According to r2SCAN shifted to the HSE06 gap, Fr3CoH6 [Fm-3m] has a direct absorption edge (α = 10 μm⁻¹) of 5.83 eV, an α_dir(589 nm) of 0.00 per μm and an ideal solar conversion efficiency of a 0.5 micron thick PV cell without phonon-assisted absorption of 0.0 %.